{"formula": "BaNi2Ti2O7", "sg": "I4/mmm", "xc": "PBEsol+DMFT", "remark": "not the ground state", "largest long-lived d-shell local moment in the paramagnetic state [Bohr magnetons]": 1.856, "largest instantaneous d-electron local moment [Bohr magnetons]": 1.898}
{"formula": "MgCd4S5", "sg": "I-4m2, no. 119", "xc": "PET-OMAD-S (machine-learned potential)", "atomic volume [Å^3/atom]": 24}
{"formula": "SnGeSi2O8", "sg": "Immm, no. 71", "xc": "GGA-PBEsol", "E_form [eV per atom]": -2.2}
{"formula": "MoPt3", "sg": "Pmmn, no. 59", "case": "-1.6% biaxial strain in the (100) plane", "xc": "MEAM (force field)", "strain-induced change in total energy [meV/atom]": 9.675, "mean in-plane stress (negative in compression) [GPa]": -6.921}
{"formula": "Ta2PdSi2", "sg": "Immm", "case": "on the lattice of Zr2PdSi2", "xc": "PET-OMat-S (machine-learned potential)", "frequency of the lowest Γ-point optical mode (negative values denote imaginary frequencies) [cm^-1]": 19.74}
{"formula": "Li2TlAsI6", "sg": "R-3, no. 148", "case": "+2% uniaxial strain along [0001], other dimensions held", "xc": "HSE", "computed energy band gap [eV]": 2.7}
{"formula": "MgGa2", "sg": "P6/mmm, no. 191", "xc": "BLYP", "remark": "doubtful", "mean carrier speed at the Fermi energy [10⁵ m/s]": 11.66}
{"formula": "dizirconium silicide", "sg": "I4/mcm, no. 140", "case": "+1.6% biaxial strain in the (001) plane, other dimensions held", "xc": "r²SCAN", "near-Fermi-level density of states (DOS, window half-width ≈ 0.2 eV) [states/eV per atom]": 0.442, "strain-induced change in total energy [meV/atom]": 9.572, "mean in-plane stress (negative in compression) [GPa]": 4.782}